DFT results

| Crystal | Symmetry | Case | Method | Remark | Result | measured |
|---|---|---|---|---|---|---|
| rhombohedral Al<sub>2</sub>Co<sub>2</sub>Ti | No. 160 | uniaxially strained by -3% along [0001] | PBEsol+DMFT | - | max. long-lived d moment (PM state) 0.383 μ_B; maximum instantaneous local moment of a d shell 1.644 μ_B; quasiparticle mass enhancement 1/Z 1.555 | - |
| orthorhombic IrMoO<sub>5</sub> | No. 38 | - | r²SCAN | - | volume 13.1 Å^3/atom | - |
| monoclinic Co<sub>3</sub>Ni<sub>4</sub>RuSi<sub>4</sub> | No. 8 | - | HSE | doubtful: it includes the strain energy of another functional's geometry | ΔE relative to the Pm configuration -3.812 meV/atom | - |
| GaB4As3P2 | R3m | - | PET-OMat-S (machine-learned potential) | - | volume 14.6 Å^3/atom | - |
| monoclinic Cd<sub>2</sub>Cu<sub>4</sub>S<sub>2</sub>Se<sub>6</sub>SiSn | No. 8 | - | rev-vdW-DF2 | doubtful: the gap is so narrow that the bands may be crossed or inverted | calculated band-gap energy 0.07 eV | - |
| Al2H2FBr3 | P3m1 | - | MVS | - | average electron effective mass 0.75 m_0 | - |
| rhombohedral CrF<sub>6</sub>Sb | No. 148 | - | GGA-PBEsol | - | net spin moment 0.38 Bohr magnetons per atom | - |
| rhombohedral Cu<sub>2</sub>NiSn<sub>4</sub> | No. 166 | - | GGA-PBEsol | - | volume 19.1 Å^3/atom | - |
| rhombohedral Co<sub>3</sub>Nb<sub>2</sub>Ru | No. 166 | +3% equibiaxial strain in (0001), other strain components zero | MACE-MPA-0 (machine-learned potential) | - | strain energy 36.82 meV/atom; mean in-plane stress (negative in compression) 13.32 GPa | - |
| tetragonal AgAl<sub>3</sub>In<sub>2</sub>Se<sub>8</sub> | No. 81 | - | evGW0@r²SCAN | - | calculated band-gap energy 1.98 eV | - |
| monoclinic Ag<sub>2</sub>Cu<sub>2</sub>Pt<sub>3</sub> | No. 12 | - | PET-OMat-S (machine-learned potential) | - | wavenumber of the lowest-lying optical phonon at the Brillouin zone centre (negative if imaginary) 75.68 cm-1 | - |
| cubic Ba<sub>3</sub>O<sub>5</sub>Sn | No. 215 | - | r²SCAN | doubtful | hole eff. mass (directional harmonic avg.) 1.157 m_0 | - |
| Au2CuIn | Fm-3m | - | r²SCAN-L | doubtful: it includes the strain energy of another functional's geometry | ΔE<sub>f</sub> -0.06 eV per atom | - |
| Al4SiO4 | Cmc21 | - | SevenNet-l3i5 (machine-learned potential) | - | K<sub>0</sub> 71 GPa | - |
| monoclinic Br<sub>6</sub>CaSr<sub>2</sub> | No. 12 | - | HSE06+D3 | - | shortest Ca–neighbor distance in the first coordination shell 2.920 Å; first-shell Ca bond distance (max.) 2.942 Å | - |
| cinnabar CdTe | No. 152 | +1.5% [11-20]/[1-100] shear strain | Stillinger-Weber (force field) | - | strain energy 0.184 meV/atom; shear stress τ 0.120 GPa | - |
| trigonal Br<sub>7</sub>Nb<sub>3</sub>Te | No. 156 | in the unit cell of Nb<sub>3</sub>TeI<sub>7</sub> | HSE06+D3(BJ) | - | calculated band-gap energy 1.54 eV | - |
| La2Y3ScSe9 | P3m1 | - | r²SCAN | - | volume 27.5 Å^3/atom | - |
| Rh4AuMg3 | I41/amd | - | r²SCAN | - | density ρ 9.479 g/cc; mean distance to the closest neighbouring atom 2.662 Å; length of lattice vector a 6.231 Å; unit-cell parameter c 12.30 Å | - |
| orthorhombic AsB<sub>2</sub>Ga<sub>2</sub>In<sub>2</sub>Sb<sub>5</sub> | No. 25 | - | HSE | - | calculated band-gap energy 0.40 eV | - |
| monoclinic Ba<sub>2</sub>SnTe<sub>3</sub> | No. 15 | under biaxial strain of +0.75% in the (001) plane | GGA-PBEsol | - | average electron effective mass 0.53 m_0 | - |
| Ga4SbAs3 | Cm | +1.5% uniaxial strain along [001] | B3LYP | - | calculated E<sub>g</sub>^dir 0.646 eV | GaAs0.75Sb0.25 (alloy, F-43m): band gap 1.08 eV (film, 300 K, photoemission) |
| rhombohedral F<sub>6</sub>TlU | No. 148 | - | TM | - | net spin moment 0.12 Bohr magnetons per atom | - |
| monoclinic C<sub>10</sub>H<sub>10</sub>Cl<sub>6</sub>IN<sub>2</sub>P | No. 12 | - | rVV10 | without LO-TO splitting | top zone-centre optical mode 3137 cm-1 | - |